amorphous TiO2 film surface with an areal OH density of 4.1/nm², reaction C2H5O* + H2O → EtOH + OH* at a full inhibitor layer of ethanol (bound by EtOH + OH* → C2H5O* + H2O; 4.1 per nm²), 1.46 nm² supercell / r2SCAN+rVV10 (remark: one patch of a glass that a learned potential made) / d_TS(H–O) of the bond formed in the reaction: 1.19 angstrom / d_TS(O–Ti) of the bond formed in the reaction: 2.12 angstrom / O–H separation at the saddle point for the bond that breaks: 1.23 angstrom / O–Ti separation at the saddle point for the bond that breaks: 2.10 angstrom / TS imaginary frequency (lower bound): 932 1/cm / zero-point correction to the activation energy measured from the separated reactants: 0.01 eV
methyl-terminated amorphous SiO2 with residual OH (2.8 Si-CH3 and 1.4 OH per nm²), a model of SiOCH, reaction aniline → NHPh* + H* (by N-H scission, opening one of the surface's Si-O bonds), 1.45 nm² supercell / r2SCAN+rVV10 (remark: one patch of a glass that a learned potential made; the slab may have a lower form) / d_TS(H–O) of the bond formed in the reaction: 1.08 angstrom / d_TS(N–Si) of the bond formed in the reaction: 1.84 angstrom / N–H separation at the saddle point for the bond that breaks: 1.48 angstrom / O–Si separation at the saddle point for the bond that breaks: 1.95 angstrom / TS imaginary frequency (lower bound): 434 1/cm / zero-point correction to the activation energy measured from the separated reactants: -0.05 eV
amorphous HfO2 with 6.7 OH per nm², reaction C6H11O* + H2 → C6H12O + H* at a full inhibitor layer of 3-hexyne (bound by hexyne + H* → C6H11*; 2.5 per nm²), 1.19 nm² cell / r2SCAN+rVV10 (remark: one patch of a glass that a learned potential made; the reference surface relaxed to a lower form) / d_TS(H–O) of the bond formed in the reaction: 1.57 angstrom / d_TS(H–Hf) of the bond formed in the reaction: 2.14 angstrom / H-H distance at the transition state, for a bond that the reaction breaks: 0.83 angstrom / O–Hf separation at the saddle point for the bond that breaks: 3.29 angstrom / TS imaginary frequency (lower bound): 228 1/cm / zero-point correction to the activation energy measured from the separated reactants: 0.08 eV
bare Ir(111), reaction H2O → OH* + H* (dissociative adsorption), 1.02 nm² cell / r2SCAN+rVV10 / transition-state interatomic distance of the H–O bond broken in the reaction: 1.48 angstrom / lower bound on ν_imag at the transition state: 959 1/cm
amorphous WO3 with 4.1 OH per nm² (a model of tungsten's native oxide), reaction RuCp2 → C10H9Ru* + H* (by C-H scission; RuCp2 = bis(cyclopentadienyl)ruthenium), 1.46 nm² cell / r2SCAN+rVV10 (remark: one patch of a glass that a learned potential made) / d_TS(H–O) of the bond formed in the reaction: 1.35 angstrom / d_TS(C–W) of the bond formed in the reaction: 2.23 angstrom / C–H separation at the saddle point for the bond that breaks: 2.07 angstrom / TS imaginary frequency (lower bound): 815 1/cm
Cu(111) (clean surface), reaction C2H5O* + H2 → EtOH + H* at a full inhibitor layer of ethanol (bound by EtOH → C2H5O* + ½ H2; 4.7 per nm²), 1.48 nm² supercell / r2SCAN+rVV10 / d_TS(H–O) of the bond formed in the reaction: 1.33 angstrom / H-H distance at the transition state, for a bond that the reaction breaks: 0.95 angstrom / smallest of the 3 scissile oxygen–copper bond distances at the transition state: 2.05 angstrom / longest oxygen–copper distance in the transition state among the 3 such bonds broken in the reaction: 2.98 angstrom / TS imaginary frequency (lower bound): 802 1/cm / zero-point correction to the activation energy measured from the separated reactants: 0.07 eV
β-Si3N4(0001) with 6.0 OH and 6.0 NH per nm², carrying the product of O-H* + MoO2Br2 → O-MoO2Br* + HBr, reaction MoO2Br* + H2 → MoHOBr(OH)*, 1.50 nm² supercell / r2SCAN+rVV10 (remark: the reference surface relaxed to a lower form; the slab has a lower form) / d_TS(H–O) of the bond formed in the reaction: 1.22 angstrom / d_TS(Mo–H) of the bond formed in the reaction: 1.87 angstrom / H-H distance at the transition state, for a bond that the reaction breaks: 1.10 angstrom / TS imaginary frequency (lower bound): 1538 1/cm
OH/H2O-terminated GaN(0001), with OH on 3/4 and H2O on 1/4 of the topmost Ga atoms, reaction OH* + aniline → NHPh* + H2O, 1.05 nm² supercell / r2SCAN+rVV10 (remark: other bonds change too; the polar slab has an unscreened field; the slab has a lower form) / d_TS(H–O) of the bond formed in the reaction: 1.17 angstrom / d_TS(Ga–N) of the bond formed in the reaction: 2.00 angstrom / N–H separation at the saddle point for the bond that breaks: 1.28 angstrom / Ga–O separation at the saddle point for the bond that breaks: 2.82 angstrom / TS imaginary frequency (lower bound): 431 1/cm / zero-point correction to the activation energy measured from the separated reactants: 0.01 eV
amorphous Al2O3 with 7.2 OH per nm², reaction CH3O3S* + H2 → MeSO3H + H* at a full inhibitor layer of methanesulfonic acid (bound by MeSO3H + OH* → CH3SO3* + H2O; 3.6 per nm²), 1.11 nm² cell / r2SCAN+rVV10 (remark: one patch of a glass that a learned potential made; the reference surface relaxed to a lower form; the slab has a lower form) / d_TS(H–O) of the bond formed in the reaction: 1.19 angstrom / d_TS(H–Al) of the bond formed in the reaction: 1.70 angstrom / H-H distance at the transition state, for a bond that the reaction breaks: 0.99 angstrom / O–Al separation at the saddle point for the bond that breaks: 2.56 angstrom / TS imaginary frequency (lower bound): 257 1/cm / zero-point correction to the activation energy measured from the separated reactants: 0.11 eV
hydroxylated bixbyite Y2O3(111) (3.1 bridging OH nm⁻²), reaction OH* + EtSH → SEt* + H2O (surface group's replacement), 1.94 nm² surface cell / r2SCAN+rVV10 (remark: the saddle may be that of another motion) / transition-state interatomic distance of the H–O bond made in the reaction: 2.39 angstrom / transition-state interatomic distance of the Y–S bond made in the reaction: 3.02 angstrom / transition-state interatomic distance of the S–H bond broken in the reaction: 1.35 angstrom / TS bond length r(Y–O), shortest of 3 bonds broken in the reaction: 2.37 angstrom / TS bond length r(Y–O), longest of 3 bonds broken in the reaction: 3.41 angstrom / lower bound on ν_imag at the transition state: 45 1/cm
Si(100)-(2×1), with one H on each dimer atom, reaction Si-H* + SiMe3(OEt) → Si-SiMe3* + EtOH (ligand exchange on a hydrogen-ended surface), 1.18 nm² cell / r2SCAN+rVV10 / transition-state interatomic distance of the H–O bond made in the reaction: 0.99 angstrom / transition-state interatomic distance of the Si–Si bond made in the reaction: 2.83 angstrom / transition-state interatomic distance of the Si–H bond broken in the reaction: 2.29 angstrom / transition-state interatomic distance of the Si–O bond broken in the reaction: 1.93 angstrom / lower bound on ν_imag at the transition state: 110 1/cm
clean a-InGaZnO4 slab, reaction H2 → H* + H* (dissociative adsorption), 1.16 nm² supercell / r2SCAN+rVV10 (remark: one patch of a glass that a learned potential made) / TS bond length of the new H-O bond: 1.45 angstrom / TS bond length of the new H-Zn bond: 1.78 angstrom / H-H distance at the transition state (a bond that the reaction breaks): 0.90 Å / lower bound on the magnitude of the TS imaginary frequency: 522 1/cm
Cu2O(100) model of the Cu native oxide, with 5.6 bridging OH sites per nm², reaction CoCp2 → C10H9Co* + H* (by C-H scission; CoCp2 = bis(cyclopentadienyl)cobalt), 1.43 nm² supercell / r2SCAN+rVV10 / d_TS(H–O) of the bond formed in the reaction: 1.44 angstrom / d_TS(C–Cu) of the bond formed in the reaction: 1.93 angstrom / C–H separation at the saddle point for the bond that breaks: 1.26 angstrom / TS imaginary frequency (lower bound): 238 1/cm
TiN(111), with a full layer of O in the places of the next N, and H on one O in three, reaction OH* + H2 → H* + H2O, 0.93 nm² cell / r2SCAN+rVV10 / d_TS(H–O) of the bond formed in the reaction: 1.04 angstrom / d_TS(Ti–H) of the bond formed in the reaction: 1.76 angstrom / H-H distance at the transition state, for a bond that the reaction breaks: 1.14 angstrom / smallest of the 3 scissile titanium–oxygen bond distances at the transition state: 2.15 angstrom / longest titanium–oxygen distance in the transition state among the 3 such bonds broken in the reaction: 3.21 angstrom / TS imaginary frequency (lower bound): 412 1/cm
wurtzite CoO(0001) with 5.7 bridging OH per nm² (a model of cobalt's native oxide), reaction Ru(tmm)(CO)3 → C7H5O3Ru* + H* (by C-H scission, and then H2O leaves to the gas, taking the surface's OH with it; Ru(tmm)(CO)3 = tricarbonyl(trimethylenemethane)ruthenium), 1.40 nm² cell / r2SCAN+rVV10 / d_TS(H–O) of the bond formed in the reaction: 1.23 angstrom / d_TS(C–Co) of the bond formed in the reaction: 2.12 angstrom / C–H separation at the saddle point for the bond that breaks: 1.42 angstrom / TS imaginary frequency (lower bound): 1127 1/cm
bare Rh(111), reaction OMe* + H* → MeOH (ligand's removal by adsorbed hydrogen; following MeOH → OMe* + H*), 0.99 nm² cell / r2SCAN+rVV10 (remark: r2SCAN+rVV10's magnetism here may be an artefact) / transition-state interatomic distance of the H–O bond made in the reaction: 1.53 angstrom / TS bond length r(H–Rh), shortest of 3 bonds broken in the reaction: 1.69 angstrom / TS bond length r(H–Rh), longest of 3 bonds broken in the reaction: 2.54 angstrom / TS bond length r(O–Rh), shortest of 3 bonds broken in the reaction: 2.05 angstrom / TS bond length r(O–Rh), longest of 3 bonds broken in the reaction: 3.67 angstrom / lower bound on ν_imag at the transition state: 646 1/cm
bare Ru(0001), reaction C5HF6O2* + H2 → Hhfac + H* at a full inhibitor layer of hexafluoroacetylacetone (enol) (bound by Hhfac → C5HO2F6* + ½ H2; 2.5 per nm²), 1.57 nm² cell / r2SCAN+rVV10 / d_TS(H–O) of the bond formed in the reaction: 1.44 angstrom / H-H distance at the transition state, for a bond that the reaction breaks: 0.94 angstrom / TS imaginary frequency (lower bound): 811 1/cm
hydroxylated m-ZrO2(-111) slab carrying 4.5 bridging OH per nm², reaction O-H* + Hf(MeCp)2Me(OMe) → O-Hf(MeCp)2Me* + MeOH (Hf(MeCp)2Me(OMe) = methoxo(methyl)bis(methylcyclopentadienyl)hafnium), 1.33 nm² supercell / r2SCAN+rVV10 / d_TS(H–O) of the bond formed in the reaction: 1.17 angstrom / d_TS(Hf–O) of the bond formed in the reaction: 2.08 angstrom / O–H separation at the saddle point for the bond that breaks: 1.24 angstrom / Hf–O separation at the saddle point for the bond that breaks: 2.47 angstrom / TS imaginary frequency (lower bound): 748 1/cm / zero-point correction to the activation energy measured from the separated reactants: -0.03 eV
O-precovered Mo(110) (θ = 0.5 ML, threefold hollows, 2×1 structure), reaction H2 → H* + H* (with one H going to the surface's O), 1.12 nm² supercell / r2SCAN+rVV10 / d_TS(H–O) of the bond formed in the reaction: 1.24 angstrom / H-H distance at the transition state, for a bond that the reaction breaks: 1.05 angstrom / TS imaginary frequency (lower bound): 1285 1/cm
amorphous Ta2O5 film surface with an areal OH density of 4.7/nm², reaction C2H3O2* + H2 → AcOH + H* at a full inhibitor layer of acetic acid (bound by AcOH + OH* → C2H3O2* + H2O; 3.9 per nm²), 1.27 nm² supercell / r2SCAN+rVV10 (remark: one patch of a glass that a learned potential made; the reference surface relaxed to a lower form; the slab has a lower form) / d_TS(H–O) of the bond formed in the reaction: 1.16 angstrom / d_TS(H–Ta) of the bond formed in the reaction: 1.96 angstrom / H-H distance at the transition state, for a bond that the reaction breaks: 1.08 angstrom / C–Ta separation at the saddle point for the bond that breaks: 3.08 angstrom / O-Ta interatomic distance at the TS geometry (shorter of two bonds broken in the reaction): 2.10 angstrom / longer of the two scissile O–Ta bond lengths in the TS geometry: 3.36 angstrom